DFT results

B4C (Cm), interstitial Co by r²SCAN -> Co–B nearest-neighbour bond length for charge +2 2.01 Å, Co–B nearest-neighbour bond length for charge +1 2.01 Å
c-BP, interstitial cobalt (Co_{i}) by DD-RSH-CAM (remark: this charge state isn't settled) -> Co–B nearest-neighbour bond length for charge +1 2.04 Å